Calculated properties

crystal  system  functional  remark  ΔG°(25 °C) [kJ mol⁻¹]
aqueous conversion of [Zr(HPO4)(OH)(H2O)4]⁺ (pentagonal bipyramidal, singlet, ligand bound by 2 phosphoryl O, protonated at phosphoryl O) to [Zr(H2PO4)(OH)2(H2O)4]⁺ (pentagonal bipyramidal, singlet, ligand bound by 1 phosphoryl O, protonated at phosphoryl O ×2)  balanced by liquid water; ligand, in any protonation state: phosphate  ωB97M-V/SMD//B3LYP-D4 with no outer waters  not checked against measurements  14.1
aqueous conversion of [VO(C6H4O2)(H2O)3] (distorted octahedral, doublet, ligand bound by 2 phenolic O) to [VO(C6H4O2)(H2O)2] (square pyramidal, doublet, ligand bound by 2 phenolic O)  balanced by liquid water; ligand, in any protonation state: catecholate  PBE0-D3(BJ)/SMD//B3LYP-D4 with no outer waters  not checked against measurements  -8.8
aqueous conversion of [Fe(C10H12N2O8)(OH)]²⁻ (pentagonal bipyramidal, sextet, ligand bound by 2 amine N and 4 carboxyl O) to [Fe(C10H12N2O8)(OH)]²⁻ (octahedral, sextet, ligand bound by 2 amine N and 3 carboxyl O)  ligand, in any protonation state: ethylenediaminetetraacetate  ωB97M-V/SMD//B3LYP-D4 with 12 explicit outer waters and a learned potential's vibrations  not checked against measurements; unsure by about 10 kJ/mol  8.0
aqueous conversion of [Cd(H3SiO4)(OH)(H2O)4] (distorted octahedral, singlet, ligand bound by 1 O, protonated at O ×3) to [Cd(H3SiO4)(OH)(H2O)3] (trigonal bipyramidal, singlet, ligand bound by 1 O, protonated at O ×3)  balanced by liquid water; ligand, in any protonation state: silicate  ωB97M-V/SMD//B3LYP-D4 with no outer waters  not checked against measurements  -5.6